First-principles data

| compound | symmetry | method | lowest optical phonon at the zone centre (negative if imaginary) [cm⁻¹] |
|---|---|---|---|
| trigonal CuAgCl₂ | #156 | SevenNet-0 (machine-learned potential) | 28.56 |
| tetragonal Hf₄CN₂ | #139 | PET-OMat-S (machine-learned potential) | 123.5 |
| trigonal Y₃Si₂I | #164 | PBEsol | 69.94 |
| TaNbC2 | P-6m2 | PBE | 109.8 |
| monoclinic WHfN₂O₂ | #7 | PBEsol | 119.1 |
| Pt3Pd2 | C2/m | PBEsol | 106.4 |
| In3Ga2As4Sb | Imm2 | MACE-MPA-0 (machine-learned potential) | 42.63 |
| monoclinic MnCrB₈ | #12 | PBE | -180.9 |
| monoclinic Cu₅Ni₂ | #12 | MACE-MPA-0 (machine-learned potential) | 126.1 |
| rhombohedral BiSbSe₂Te | #160 | PBE+D3(BJ) | 50.10 |
| Fe2VN3 | P3m1 | MACE-MPA-0 (machine-learned potential) | 67.95 |
| Sb2STe2 | C2/m | PBE | -51.30 |
| trigonal Sn₂CuAu | #164 | SevenNet-0 (machine-learned potential) | 56.97 |
| HfMoP2 | Imm2 | PET-MAD-S 1.6 (machine-learned potential) | 142.2 |
| In2SeS | R3m | PBE+D3(BJ) | 41.51 |
| rhombohedral ordered Cd₀.₂Hg₀.₂Zn₀.₆S | #160 | PET-OMat-S (machine-learned potential) | 28.41 |